DFT results

Formula & Case & Theory & Remark & Result \\
\hline
OH-bearing amorphous SiO$_2$ in reconstructed form, with HCl added at 4.1 per nm² & recoil ejection of SiCl2 from the surface, SiCl$_2$ with 2 Si-O bonds to the surface given a translational kick straight out along the normal, its Si starting 2.29 Å under the highest atom, in a 1.45 nm² cell at 0 K & r2SCAN & not checked against measurements; a learned potential made the glass & frozen-atom removal energy (to take neutral SiCl2 far away with every atom frozen) 10.24 eV \\
(110)-oriented Si slab with one Si-H bond per top atom, to which 1.6 HF per nm² is then added & recoil ejection of H from the surface, H knocked outward at 0° to the surface normal, starting 0.71 Å below the highest atom, 1 H-Si bond to the substrate, 1.25 nm² supercell at 0 K & PBEsol on r2SCAN geometries & the same calculation in r2SCAN missed its lab check on differences between elements' cohesive energies & frozen-atom removal energy (to take neutral H far away with every atom frozen) 3.85 eV \\
aminated monoclinic HfO2(001), with 3.8 bridging NH2 and 3.8 bridging OH per nm², then modified (added HCl: 5.7 per nm²) & recoil ejection of NH4 from the surface, outward-normal kick to the whole NH$_4$, not covalently bound, N 0.54 Å below the topmost atom, 1.06 nm² surface cell at 0 K & HSE06 on r2SCAN geometries & not checked against measurements; it's an ion on the surface but leaves neutral, so this includes moving an electron & frozen-atom removal energy (to take neutral NH4 far away with every atom frozen) 5.66 eV \\
HF/Ge(100) at a coverage of 6.3 HF per nm² (starting from the clean p(2×2) buckled-dimer surface) & recoil ejection of GeF2 from the surface, center-of-mass impulse on GeF$_2$ along the outward normal, with its Ge atom 3.38 Å below the highest atom and 2 Ge-Ge bonds to the substrate, cell area 1.28 nm², T = 0 K & r2SCAN & this method missed its lab check on differences between elements' cohesive energies & frozen-atom removal energy (to take neutral GeF2 far away with every atom frozen) 2.75 eV \\